Calculated properties

1. TbMoO4F [#14], at T = 600 K: r2SCAN frequency at 50% cumulative lattice thermal conductivity 44 1/cm, frequency at 90% cumulative lattice thermal conductivity 762 1/cm
2. CsLuS2 [#166], at T = 600 K: r²SCAN+rVV10 frequency at 50% cumulative lattice thermal conductivity 48 1/cm, frequency at 90% cumulative lattice thermal conductivity 108 1/cm
3. Ca3FeN3 [#176], at T = 600 K: r2SCAN frequency at 50% cumulative lattice thermal conductivity 75 1/cm, frequency at 90% cumulative lattice thermal conductivity 184 1/cm
4. CrB4 [Pnnm], at 600 K: r2SCAN frequency at 50% cumulative lattice thermal conductivity 197 1/cm, frequency at 90% cumulative lattice thermal conductivity 422 1/cm
5. cobalt nickel cyclotetraphosphate (NiCoP4O12) [#15], at T = 300 K: r²SCAN+U frequency at 50% cumulative lattice thermal conductivity 59 1/cm, frequency at 90% cumulative lattice thermal conductivity 215 1/cm
6. ScWN3 [#11], at T = 300 K: r2SCAN frequency at 50% cumulative lattice thermal conductivity 61 1/cm, frequency at 90% cumulative lattice thermal conductivity 170 1/cm
7. SrB4S7 [#31], at T = 300 K: r2SCAN frequency at 50% cumulative lattice thermal conductivity 70 1/cm, frequency at 90% cumulative lattice thermal conductivity 320 1/cm
8. AgPdRhO4 [#74], at T = 300 K: r2SCAN frequency at 50% cumulative lattice thermal conductivity 73 1/cm, frequency at 90% cumulative lattice thermal conductivity 282 1/cm
9. barium yttrium oxide (BaY2O4) [#62], at T = 600 K: r2SCAN frequency at 50% cumulative lattice thermal conductivity 62 1/cm, frequency at 90% cumulative lattice thermal conductivity 174 1/cm
10. BaSc2S4 [#62], at T = 300 K: r2SCAN frequency at 50% cumulative lattice thermal conductivity 53 1/cm, frequency at 90% cumulative lattice thermal conductivity 176 1/cm
11. Ca3P3N7 [#13], at T = 300 K: r2SCAN frequency at 50% cumulative lattice thermal conductivity 103 1/cm, frequency at 90% cumulative lattice thermal conductivity 592 1/cm
12. monoclinic MnSb2S4, at T = 300 K: r²SCAN+rVV10 frequency at 50% cumulative lattice thermal conductivity 37 1/cm, frequency at 90% cumulative lattice thermal conductivity 120 1/cm
13. ScAlCO [#166], at T = 600 K: r2SCAN frequency at 50% cumulative lattice thermal conductivity 99 1/cm, frequency at 90% cumulative lattice thermal conductivity 325 1/cm
14. D019 MoCo3 [#194], at T = 600 K: r2SCAN frequency at 50% cumulative lattice thermal conductivity 155 1/cm, frequency at 90% cumulative lattice thermal conductivity 226 1/cm
15. CsLuW2O8 [#13], at T = 300 K: r2SCAN frequency at 50% cumulative lattice thermal conductivity 49 1/cm, frequency at 90% cumulative lattice thermal conductivity 283 1/cm
16. Cu3TaTe3Se [#160], at T = 300 K: r²SCAN+rVV10 frequency at 50% cumulative lattice thermal conductivity 32 1/cm, frequency at 90% cumulative lattice thermal conductivity 57 1/cm
17. BaSr2AlO4F [#140], at T = 600 K: r2SCAN frequency at 50% cumulative lattice thermal conductivity 64 1/cm, frequency at 90% cumulative lattice thermal conductivity 330 1/cm
18. Ba3MgGeN4 [#52], at T = 600 K: r2SCAN frequency at 50% cumulative lattice thermal conductivity 43 1/cm, frequency at 90% cumulative lattice thermal conductivity 364 1/cm
19. Ba3CaSn2 [#72], at T = 600 K: r2SCAN frequency at 50% cumulative lattice thermal conductivity 25 1/cm, frequency at 90% cumulative lattice thermal conductivity 95 1/cm
20. CsCoScSe3 [Cmcm], at 300 K: r²SCAN+rVV10 frequency at 50% cumulative lattice thermal conductivity 51 1/cm, frequency at 90% cumulative lattice thermal conductivity 157 1/cm
21. BaCu(SeO3)2 [#15], at T = 300 K: r2SCAN frequency at 50% cumulative lattice thermal conductivity 46 1/cm, frequency at 90% cumulative lattice thermal conductivity 234 1/cm
22. LiGaRh4O8 [F-43m], at 300 K: r2SCAN frequency at 50% cumulative lattice thermal conductivity 75 1/cm, frequency at 90% cumulative lattice thermal conductivity 149 1/cm
23. MnGeTeO6 [#149], at T = 600 K: r²SCAN+U frequency at 50% cumulative lattice thermal conductivity 89 1/cm, frequency at 90% cumulative lattice thermal conductivity 268 1/cm
24. Sr3SnSe4 [#25], at T = 300 K: r²SCAN+rVV10 frequency at 50% cumulative lattice thermal conductivity 74 1/cm, frequency at 90% cumulative lattice thermal conductivity 134 1/cm